{"compound": "interstitial O₂ in low-density a-InGaZnO₄ (5.53 g/cm³)", "system": "site beside a cavity, triplet O₂ when q = 0, no metal–O bond at either end", "method": "DFT-r2SCAN", "remark": "a learned potential made the glass; not checked against measurements, and a related check on crystals missed; one site in one model; includes a lasting rearrangement of the glass; in a larger cell the conduction band may take its electrons", "effective electron–electron correlation energy U [eV]": -0.04}
{"compound": "O vacancy near where SiO₂ meets the (11̄00) face of 4H-SiC", "system": "layer: amorphous SiO₂, distance from interface 2: 0.3 Å, bonded atoms: 2 Si", "method": "DFT-HSE06", "remark": "one site in one model; this method missed its lab check", "effective electron correlation energy, U_eff, of the defect in charge state +1 [eV]": -0.21}
{"compound": "SiO2 on Si(001) under 1.5% biaxial tension", "system": "Si dangling bond (backed by three Si, a centre of the Pb family) near the interface, 0.9 Å deep in Si, measured from interface 1", "method": "DFT-HSE06", "remark": "one site in one model; this method failed its lab check", "effective electron correlation energy, U_eff, of the defect in charge state 0 [eV]": 0.90}